- tetragonal K2CdGeTe4 (space group I-4, no. 82): rev-vdW-DF2 hole mass (harmonic mean over directions) 0.452 m_e
- In3Ga5P8 (space group P3m1): r²SCAN+D3(BJ) hole mass (harmonic mean over directions) 0.319 m_e